{"formula": "zirconium-doped anatase TiO₂ (I41/amd), 1.56% Ti-site substitution, 4.6×10²⁰ cm⁻³", "case": "neutral dopants in a periodic supercell, undoped r2SCAN lattice parameters, without SOC", "xc": "r²SCAN", "remark": "not checked against measurements", "valence-band shift ΔEv relative to the undoped crystal, aligned at the host cores [eV]": -0.006, "band-unfolding weight of the VBM state [%]": 99, "atom-projected weight of Zr at the valence band edge EV [%]": 0.1, "ΔEC on doping (host-core aligned) [eV]": 0.010, "spectral weight PKm(k) of the conduction band edge state [%]": 99, "Zr character of the CBM [%]": 0.3}
{"formula": "Mg-doped GaAlAs₂ (P-4m2, 6.25% of Ga sites substituted, 6.8×10²⁰ cm⁻³)", "case": "periodically doped ordered alloy, neutral impurities, r2SCAN cell parameters from before doping, excluding SOC", "xc": "r²SCAN", "remark": "not checked against measurements", "valence-band shift ΔEv relative to the undoped crystal, aligned at the host cores [eV]": 0.053, "band-unfolding weight of the VBM state [%]": 97, "atom-projected weight of Mg at the valence band edge EV [%]": 0.5, "ΔEC on doping (host-core aligned) [eV]": 0.072, "spectral weight PKm(k) of the conduction band edge state [%]": 84, "Mg character of the CBM [%]": 0.1}
{"formula": "bulk AlN (P63mc) in which yttrium occupies 2.78% of the aluminum positions (impurity density 1.3×10²¹ cm⁻³)", "case": "neutral dopants in a periodic supercell, undoped r2SCAN lattice parameters, without SOC", "xc": "r²SCAN", "remark": "not checked against measurements", "valence-band shift ΔEv relative to the undoped crystal, aligned at the host cores [eV]": -0.043, "band-unfolding weight of the VBM state [%]": 95, "atom-projected weight of Y at the valence band edge EV [%]": 2.9, "ΔEC on doping (host-core aligned) [eV]": -0.038, "spectral weight PKm(k) of the conduction band edge state [%]": 96, "Y character of the CBM [%]": 2.9}
{"formula": "H-substituted anatase TiO₂ (I41/amd) ([H] = 1.8×10²¹ cm⁻³, 3.12% of O sites)", "case": "neutral dopants in a periodic supercell, undoped r2SCAN lattice parameters, without SOC", "xc": "LAK on r2SCAN geometries", "remark": "not checked against measurements", "valence-band shift ΔEv relative to the undoped crystal, aligned at the host cores [eV]": -0.098, "band-unfolding weight of the VBM state [%]": 89, "atom-projected weight of H at the valence band edge EV [%]": 0.1, "ΔEC on doping (host-core aligned) [eV]": 0.065, "spectral weight PKm(k) of the conduction band edge state [%]": 98, "H character of the CBM [%]": 0.0}
{"formula": "BAs (F-43m) with C on 3.12% of the B sites (1.1×10²¹ cm⁻³)", "case": "periodic array of neutral dopants, at the undoped r2SCAN lattice, no spin-orbit coupling", "xc": "LAK on r2SCAN geometries", "remark": "not checked against measurements", "valence-band shift ΔEv relative to the undoped crystal, aligned at the host cores [eV]": -0.067, "band-unfolding weight of the VBM state [%]": 99, "atom-projected weight of C at the valence band edge EV [%]": 1.5, "ΔEC on doping (host-core aligned) [eV]": -0.128, "spectral weight PKm(k) of the conduction band edge state [%]": 90, "C character of the CBM [%]": 6.2}
{"formula": "I-doped ZnTe (F-43m, 6.25% of Te sites substituted, 1.1×10²¹ cm⁻³)", "case": "periodically repeated neutral impurity, at the pure host's r2SCAN+rVV10 lattice constants, SOC not included", "xc": "TASK on r2SCAN geometries", "remark": "not checked against measurements", "valence-band shift ΔEv relative to the undoped crystal, aligned at the host cores [eV]": -0.113, "band-unfolding weight of the VBM state [%]": 96, "atom-projected weight of I at the valence band edge EV [%]": 1.9, "ΔEC on doping (host-core aligned) [eV]": -0.110, "spectral weight PKm(k) of the conduction band edge state [%]": 99, "I character of the CBM [%]": 2.5}
{"formula": "MoS₂ (2H polytype, P63/mmc) containing 3.7×10²⁰ O atoms per cm³ on 1% of its S lattice sites", "case": "bulk layered structure, periodically repeated neutral impurities, r2SCAN+rVV10 lattice of the pure host, spin-orbit coupling not included", "xc": "r2SCAN on r2SCAN+rVV10 geometries", "remark": "not checked against measurements", "valence-band shift ΔEv relative to the undoped crystal, aligned at the host cores [eV]": 0.011, "band-unfolding weight of the VBM state [%]": 99, "atom-projected weight of O at the valence band edge EV [%]": 0.5, "ΔEC on doping (host-core aligned) [eV]": 0.014, "spectral weight PKm(k) of the conduction band edge state [%]": 98, "O character of the CBM [%]": 0.2}
{"formula": "GaAs (F-43m) with Pb replacing 3.12% of the Ga atoms (6.9×10²⁰ cm⁻³)", "case": "neutral dopants in a periodic supercell, undoped r2SCAN lattice parameters, without SOC", "xc": "TASK on r2SCAN geometries", "remark": "not checked against measurements", "valence-band shift ΔEv relative to the undoped crystal, aligned at the host cores [eV]": 0.009, "band-unfolding weight of the VBM state [%]": 98, "atom-projected weight of Pb at the valence band edge EV [%]": 1.3, "valence band edge spin splitting (minority minus majority) [eV]": 0.023}
{"formula": "bulk AlN (P63mc) in which germanium occupies 6.25% of the aluminum positions (impurity density 3.0×10²¹ cm⁻³)", "case": "neutral dopants in a periodic supercell, undoped r2SCAN lattice parameters, without SOC", "xc": "r²SCAN", "remark": "not checked against measurements; its carriers are neither clearly free nor bound", "valence-band shift ΔEv relative to the undoped crystal, aligned at the host cores [eV]": -0.064, "band-unfolding weight of the VBM state [%]": 98, "atom-projected weight of Ge at the valence band edge EV [%]": 0.9}
{"formula": "Pb-doped GaAs (F-43m, 6.25% of Ga sites substituted, 1.4×10²¹ cm⁻³)", "case": "neutral dopants in a periodic supercell, undoped r2SCAN lattice parameters, without SOC", "xc": "r²SCAN", "remark": "not checked against measurements; its carriers are neither clearly free nor bound", "valence-band shift ΔEv relative to the undoped crystal, aligned at the host cores [eV]": -0.004, "band-unfolding weight of the VBM state [%]": 96, "atom-projected weight of Pb at the valence band edge EV [%]": 2.3, "valence band edge spin splitting (minority minus majority) [eV]": 0.023}
{"formula": "GaSb (F-43m) with Ca on 3.12% of the Ga sites (5.5×10²⁰ cm⁻³)", "case": "periodic array of neutral dopants, at the undoped r2SCAN+rVV10 lattice, site symmetry 3m, no spin-orbit coupling", "xc": "r²SCAN", "remark": "not checked against measurements; another form is close in energy, and other methods may prefer it", "valence-band shift ΔEv relative to the undoped crystal, aligned at the host cores [eV]": 0.112, "band-unfolding weight of the VBM state [%]": 89, "atom-projected weight of Ca at the valence band edge EV [%]": 0.6, "ΔEC on doping (host-core aligned) [eV]": 0.092, "spectral weight PKm(k) of the conduction band edge state [%]": 88, "Ca character of the CBM [%]": 0.1}
{"formula": "WSe₂ (2H polytype, P63/mmc) containing 6.7×10²⁰ F atoms per cm³ on 2.08% of its Se lattice sites", "case": "bulk layered crystal, periodic neutral dopants, undoped r2SCAN+rVV10 lattice, site symmetry m, no SOC", "xc": "LAK on r2SCAN+rVV10 geometries", "remark": "not checked against measurements; another form is close in energy, and other methods may prefer it", "valence-band shift ΔEv relative to the undoped crystal, aligned at the host cores [eV]": -0.007, "band-unfolding weight of the VBM state [%]": 98, "atom-projected weight of F at the valence band edge EV [%]": 0.2, "valence band edge spin splitting (minority minus majority) [eV]": 0.019, "ΔEC on doping (host-core aligned) [eV]": 0.008, "spectral weight PKm(k) of the conduction band edge state [%]": 94}
{"formula": "heavily selenium-doped In₂O₃ (Ia-3) with 6.25% indium-site substitution (1.9×10²¹ cm⁻³)", "case": "periodic neutral impurity centers of point group 1, first coordination shell of 6 O, pristine r2SCAN lattice vectors, non-SOC calculation", "xc": "HSE06 on r2SCAN geometries", "remark": "not checked against measurements; another form is close in energy, and other methods may prefer it", "valence-band shift ΔEv relative to the undoped crystal, aligned at the host cores [eV]": -0.057, "band-unfolding weight of the VBM state [%]": 72, "atom-projected weight of Se at the valence band edge EV [%]": 0.4, "ΔEC on doping (host-core aligned) [eV]": 0.141, "spectral weight PKm(k) of the conduction band edge state [%]": 74, "Se character of the CBM [%]": 5.4}
{"formula": "monoclinic Ga₂O₃ (β phase, C2/m) with a substitutional Nb density of 6.3×10²⁰/cm³ (1.67% of the Ga lattice sites)", "case": "neutral dopant in a periodic supercell, site coordinated by 6 O, undoped r2SCAN lattice parameters, Cs site symmetry, without SOC", "xc": "r²SCAN", "remark": "not checked against measurements; dopant states pin the Fermi level, so the carrier count is an estimate", "valence-band shift ΔEv relative to the undoped crystal, aligned at the host cores [eV]": -0.029, "band-unfolding weight of the VBM state [%]": 97, "atom-projected weight of Nb at the valence band edge EV [%]": 0.0, "valence band edge spin splitting (minority minus majority) [eV]": 0.002, "ΔEC on doping (host-core aligned) [eV]": 0.027, "spectral weight PKm(k) of the conduction band edge state [%]": 95}
{"formula": "Se-doped cubic BN (F-43m) with 3.12% of the N sites substituted (2.7×10²¹ cm⁻³)", "case": "neutral dopants in a periodic supercell, undoped r2SCAN lattice parameters, without SOC", "xc": "TASK on r2SCAN geometries", "remark": "not checked against measurements", "valence-band shift ΔEv relative to the undoped crystal, aligned at the host cores [eV]": 0.181, "band-unfolding weight of the VBM state [%]": 89, "atom-projected weight of Se at the valence band edge EV [%]": 9.6, "ΔEC on doping (host-core aligned) [eV]": -0.263, "spectral weight PKm(k) of the conduction band edge state [%]": 98, "Se character of the CBM [%]": 6.1}
{"formula": "Pb-doped Si₃Ge (P-4m2, 1.04% of Si sites substituted, 3.8×10²⁰ cm⁻³)", "case": "long-range-ordered alloy, q = 0 dopant with periodic images, nearest neighbors 2 Si and 2 Ge, r2SCAN lattice of the undoped host, site point group mm2, no SOC", "xc": "r²SCAN", "remark": "not checked against measurements; another form is close in energy, and other methods may prefer it", "valence-band shift ΔEv relative to the undoped crystal, aligned at the host cores [eV]": 0.037, "band-unfolding weight of the VBM state [%]": 96, "atom-projected weight of Pb at the valence band edge EV [%]": 2.8, "ΔEC on doping (host-core aligned) [eV]": 0.003, "spectral weight PKm(k) of the conduction band edge state [%]": 99, "Pb character of the CBM [%]": 0.5}
{"formula": "AlP (F-43m) with Te replacing 1.56% of the P atoms (3.8×10²⁰ cm⁻³)", "case": "neutral dopants in a periodic supercell, undoped r2SCAN lattice parameters, without SOC", "xc": "HSE06 on r2SCAN geometries", "remark": "not checked against measurements", "valence-band shift ΔEv relative to the undoped crystal, aligned at the host cores [eV]": -0.018, "band-unfolding weight of the VBM state [%]": 99, "atom-projected weight of Te at the valence band edge EV [%]": 1.5, "ΔEC on doping (host-core aligned) [eV]": -0.052, "spectral weight PKm(k) of the conduction band edge state [%]": 99, "Te character of the CBM [%]": 1.4}
{"formula": "wurtzite CdSe (P6₃mc) containing 1.1×10²¹ cm⁻³ of Br on the Se site (6.25% substitution)", "case": "periodically repeated neutral impurity, at the pure host's r2SCAN+rVV10 lattice constants, SOC not included", "xc": "HSE06 on r2SCAN geometries", "remark": "not checked against measurements", "valence-band shift ΔEv relative to the undoped crystal, aligned at the host cores [eV]": -0.059, "band-unfolding weight of the VBM state [%]": 89, "atom-projected weight of Br at the valence band edge EV [%]": 0.5, "ΔEC on doping (host-core aligned) [eV]": -0.196, "spectral weight PKm(k) of the conduction band edge state [%]": 99, "Br character of the CBM [%]": 1.9}
{"formula": "InSb (F-43m) with Si replacing 6.25% of the In atoms (9.0×10²⁰ cm⁻³)", "case": "periodically repeated neutral impurity, at the pure host's r2SCAN+rVV10 lattice constants, SOC not included", "xc": "TASK on r2SCAN geometries", "remark": "not checked against measurements", "valence-band shift ΔEv relative to the undoped crystal, aligned at the host cores [eV]": -0.099, "band-unfolding weight of the VBM state [%]": 96, "atom-projected weight of Si at the valence band edge EV [%]": 0.5, "ΔEC on doping (host-core aligned) [eV]": -0.270, "spectral weight PKm(k) of the conduction band edge state [%]": 93, "Si character of the CBM [%]": 4.6}
{"formula": "MgZnO2 (Pmc21) with Nb on 3.12% of the Mg sites (6.6×10²⁰ cm⁻³)", "case": "ordered alloy, periodic array of neutral dopants, at the undoped r2SCAN lattice, no spin-orbit coupling", "xc": "r²SCAN", "remark": "not checked against measurements", "valence-band shift ΔEv relative to the undoped crystal, aligned at the host cores [eV]": -0.015, "band-unfolding weight of the VBM state [%]": 93, "atom-projected weight of Nb at the valence band edge EV [%]": 0.0, "valence band edge spin splitting (minority minus majority) [eV]": 0.002, "ΔEC on doping (host-core aligned) [eV]": -0.042, "spectral weight PKm(k) of the conduction band edge state [%]": 98}
{"formula": "Ge (Fd-3m) with Be on 3.12% of the Ge sites (1.4×10²¹ cm⁻³)", "case": "periodic array of neutral dopants, at the undoped r2SCAN lattice, no spin-orbit coupling, conduction band edge taken at L", "xc": "LAK on r2SCAN geometries", "remark": "not checked against measurements", "valence-band shift ΔEv relative to the undoped crystal, aligned at the host cores [eV]": 0.262, "band-unfolding weight of the VBM state [%]": 96, "atom-projected weight of Be at the valence band edge EV [%]": 3.4, "ΔEC on doping (host-core aligned) [eV]": 0.188, "spectral weight PKm(k) of the conduction band edge state [%]": 95, "Be character of the CBM [%]": 1.2}
{"formula": "MgZnO₂ in space group Pmc2₁ with 1.56% F substitution on the O sublattice, 6.6×10²⁰ cm⁻³", "case": "ordered alloy, periodic array of neutral dopants, site beside 2 Mg and 2 Zn, at the undoped r2SCAN lattice, site symmetry m, no spin-orbit coupling", "xc": "TASK on r2SCAN geometries", "remark": "not checked against measurements; another form is close in energy, and other methods may prefer it", "valence-band shift ΔEv relative to the undoped crystal, aligned at the host cores [eV]": -0.007, "band-unfolding weight of the VBM state [%]": 93, "atom-projected weight of F at the valence band edge EV [%]": 0.0, "ΔEC on doping (host-core aligned) [eV]": -0.101, "spectral weight PKm(k) of the conduction band edge state [%]": 99, "F character of the CBM [%]": 0.6}
{"formula": "CdTe (F-43m) with Li replacing 3.12% of the Cd atoms (4.5×10²⁰ cm⁻³)", "case": "periodically repeated neutral impurity, at the pure host's r2SCAN+rVV10 lattice constants, SOC not included", "xc": "r²SCAN", "remark": "not checked against measurements", "valence-band shift ΔEv relative to the undoped crystal, aligned at the host cores [eV]": 0.027, "band-unfolding weight of the VBM state [%]": 99, "atom-projected weight of Li at the valence band edge EV [%]": 0.2, "ΔEC on doping (host-core aligned) [eV]": 0.091, "spectral weight PKm(k) of the conduction band edge state [%]": 97, "Li character of the CBM [%]": 0.3}